DFT results

Formula; Case; Theory; ⟨d(Cl–Si)⟩ over 2 Si neighbors of the defect Cl [Å]
4H-SiC; Cl(C), polytype 4H, total charge Q = -1, local symmetry Cs; HSE06 at r2SCAN's lattice; 2.198